DFT results

When Mn(C9H9S)(CO)3 as a crystalline solid (molecular crystal, space group P21/m, Z = 2 in the primitive cell) is calculated with rev-vdW-DF2 (remark: this method missed its lab check on differences between like compounds; melting and decomposition are ignored; this method overstates metal-organics' vapor pressures, on average over tenfold; this functional's sublimation energies depend on the pseudopotentials), the log10 of the 25 °C saturation vapor pressure in Pa is -1.7, the log10 of the 50 °C saturation vapor pressure in Pa is -0.3, the log10 of the 100 °C saturation vapor pressure in Pa is 1.9, the log10 of the 150 °C saturation vapor pressure in Pa is 3.7 and the equilibrium sublimation temperature at p = 1 Torr is 378 K.

We ran r2SCAN-D4//rev-vdW-DF2 on solid In2(C5H9O2)2(C4H9)4 (C5H9O2 has SMILES [O-]CC1CCCO1, C4H9 has SMILES [CH2-]C(C)C) (hypothetical P-1 molecular crystal with the packing of its Al counterpart, primitive cell with Z = 1) (remark: the same calculation in rev-vdW-DF2 missed its lab check on differences between like compounds; melting and decomposition are ignored; this method overstates metal-organics' vapor pressures, on average over tenfold) and found that its log10 of the 25 °C saturation vapor pressure in Pa is -5.1, its log10 of the 150 °C saturation vapor pressure in Pa is 2.4, its log10 of the 200 °C saturation vapor pressure in Pa is 4.3, its log10 of the 250 °C saturation vapor pressure in Pa is 5.8 and its equilibrium sublimation temperature at p = 1 Torr is 417 K.

We ran PBE0-D4//rev-vdW-DF2 on solid Co(C7H10N2)2(C8H5F3NO)2 (C7H10N2 has SMILES CN(C)c1ccncc1, C8H5F3NO has SMILES [O-]C(=Cc1ccccn1)C(F)(F)F) (molecular crystal, SG P-1, 1 f.u./primitive cell) (remark: the same calculation in rev-vdW-DF2 missed its lab check on differences between like compounds; melting and decomposition are ignored; this method overstates metal-organics' vapor pressures, on average over tenfold; a free molecule has an imaginary mode; a very soft mode may overstate the entropy and pressure) and found that its log10 of the 25 °C saturation vapor pressure in Pa is -13.3, its log10 of the 275 °C saturation vapor pressure in Pa is 2.7, its log10 of the 325 °C saturation vapor pressure in Pa is 4.2, its log10 of the 375 °C saturation vapor pressure in Pa is 5.5 and its equilibrium sublimation temperature at p = 1 Torr is 533 K.

When solid Ag(C10H10F7O2)(PEt3) (C10H10F7O2 has SMILES CC(C)(C)C(=O)C=C([O-])C(F)(F)C(F)(F)C(F)(F)F) (molecular crystal, space group Pbcn, 8 formula units per primitive cell) is calculated with rev-vdW-DF2 (remark: this method missed its lab check on differences between like compounds; melting and decomposition are ignored; this method overstates metal-organics' vapor pressures, on average over tenfold; a very soft mode may overstate the entropy and pressure; this functional's sublimation energies depend on the pseudopotentials), the log10 of the 100 °C saturation vapor pressure in Pa is 0.0.